Ca2Au3Zn4Al [P-4m2]; r²SCAN; interband part of Im ε(ω) at a photon energy of 0.5 eV: 90; interband part of Im ε(ω) at a photon energy of 0.75 eV: 49; interband part of Im ε(ω) at a photon energy of 1 eV: 32; interband part of Im ε(ω) at a photon energy of 1.25 eV: 21; interband part of Im ε(ω) at a photon energy of 1.5 eV: 20; interband part of Im ε(ω) at a photon energy of 2 eV: 14
LaOs2Al2B [P4/mmm]; r²SCAN; bulk elastic modulus: 156 GPa
ScSi2 [C2/m, monoclinic]; r²SCAN; Re εr at 633 nm wavelength: 2.8; absorptive part ε2 of the complex permittivity for 633 nm light: 21
PbMgSi2O6 [C2/c, monoclinic]; r²SCAN; EFG Vzz (Pb): 19.0 ×10²¹ V/m²; ηQ(Pb): 0.14; EFG Vzz (Mg): -0.82 ×10²¹ V/m²; ηQ(Mg): 0.96; magnitude of CQ(Mg): 3.93 MHz; highest Mg NQR frequency: 1.05 MHz